## scheelite-type ZrGeO4, Fe substitutional on Ge, site fraction 1/8
DSH results
remark: doubtful
computed widest gap near the Fermi level: 3.741 eV

## silver zinc aluminum oxide (AgZn2AlO4) (space group No. 121), Pb substitutional on Al, site fraction 1/4
LDA+U results
computed gap between filled and empty levels: 0.000 eV